First-principles data

Within r²SCAN, CoRu3 (P63/mmc) is found to have a magnetic moment per atom of 0.00 μ_B/atom.